Computed values

Crystal	Space group	System	Functional	Remark	Result
gas-phase dissociation BCl(NEt2) → BCl + NEt2	-	-	ωB97M-V//ωB97X-D3(BJ)	not checked against measurements	bond dissociation energy at 0 K 3.52 eV
amorphous oxide with a metal composition of In:Ga:Zn = 4:1:1	-	O atom (bonded to 1 In, 1 Ga and 2 Zn; 2.64 Å from the defect) at an O vacancy holding one H (charge +1; as H on metal; the missing O was bonded to 3 In and 1 Ga; nearest metals In at 2.1 Å, Ga at 2.2 Å, In at 2.3 Å, In at 2.7 Å and Zn at 3.0 Å)	r2SCAN	such values missed their lab check; a learned potential made the glass	¹⁷O quadrupolar coupling constant C_Q 2.52 MHz; electric-field-gradient (EFG) asymmetry η 0.73
Mo substituted at the Zr position in non-crystalline Ru₅₀Zr₅₀	-	mean over sites	RPBE on r2SCAN geometries	not checked against measurements; a learned potential made the glass; only 1 site gave a value	substitutional defect formation energy (bulk Mo and bulk Zr reservoirs) 1.53 eV
splitting of surface-bound Rh(CH₃C(O)CHC(CH₂)O)(C₂H₄)₂ into surface-bound Rh(C₂H₄)₂ and CH₃C(O)CHC(CH₂)O on rhodium(211)	-	-	rev-vdW-DF2	this method missed its lab check	barrier height from the adsorbed reactant to the transition state 0.85 eV
amorphous In-Ga oxide (In:Ga = 1:5)	-	O atom (bonded to 3 Ga; 2.55 Å from the defect) at interstitial H (charge +1; as a hydroxyl; nearest metals Ga at 2.4 Å, Ga at 2.5 Å, In at 2.5 Å, Ga at 2.8 Å and Ga at 2.9 Å)	HSE06 on r2SCAN geometries	such values missed their lab check; a learned potential made the glass	¹⁷O quadrupolar coupling constant C_Q 5.77 MHz
clean monoclinic WO₃(001)	-	ordered monolayer of the phosphonic acid C8H19O3P (R-PO(OH)2 → RPO3H* + H*, R = octyl, H* on a surface anion), 3.69 molecules per nm², 2 per cell	r2SCAN+rVV10 on rev-vdW-DF2 geometries	this kind of calculation missed its lab check; such changes were mostly too negative; protons moved, so the layer isn't quite the equation's product	work function shift ΔΦ on coating (vacuum-level step, excluding band bending) -2.08 eV
cubic Li₂CdPb	F4̄3m	r2SCAN structure	r2SCAN	the lattice has imaginary phonons at 295 K in one or more functionals	ρ₀λ figure of merit in the constant-mean-free-path approximation 51.9 ×10⁻¹⁶ Ω m²
Si–Ge bond cleavage in SiH₂(GeH₃)-GeH₃ (a cluster model of SiGe) by HF together with H₃O⁺ in aqueous solution	-	3 further explicit waters, etchant at 1 mol/L, its parts already together, direct path with no adduct	LC-ωPBE-D3(BJ)/SMD//B3LYP-D4	this method missed its lab check	complexation free energy at 25 °C (reactant complex minus separated reactants) 25.4 kJ/mol; ΔG(TS) vs. isolated reactants at 25 °C (Si–F formation, Si–Ge scission, 3 H transfers) 140.3 kJ/mol; ΔG_PC relative to isolated reactants (T = 25 °C) -29.4 kJ/mol
sublimation 1/2 Y2(C4H14NSi2)6(s) → YC12H42N3Si6(g) (C4H14NSi2 has SMILES C[SiH](C)[N-][SiH](C)C)	-	molecular crystal, space group P-1, 2 formula units per primitive cell	rev-vdW-DF2	this method missed its lab check on differences between like compounds; probably too high, as the crystal has no thermal expansion or disorder	solid-to-vapor entropy change at 1 bar and 298 K 336 J/(mol K)
MgCu2-type SrAl₂	-	r2SCAN structure	LAK + Boltzmann transport with a constant relaxation time	the same calculation in r2SCAN missed its lab check on Hall coefficients for a constant mean free path	low-field ordinary Hall constant at 295 K (positive if hole-like) 2.41 ×10⁻¹⁰ m³/C
amorphous InGaZnO₄ with a low mass density of 5.53 g cm⁻³	-	Zn atom (bonded to 4 O at 1.88 to 2.02 Å), defect-free, quenched sample 4	r2SCAN	such values missed their lab check; a learned potential made the glass	nuclear quadrupole coupling constant C_Q of ⁶⁷Zn -19.3 MHz; electric-field-gradient (EFG) asymmetry η 0.85
SiI₃OC(CH₃)(CHC(CH₃)(O))(a) → SiI₂OC(CH₃)(CHC(CH₃)(O))(a) + I(a) on CoSi (100) with Co/Si termination	-	-	RPBE//rev-vdW-DF2	a lower, chelated state may have been missed	barrier height from the adsorbed reactant to the transition state 0.13 eV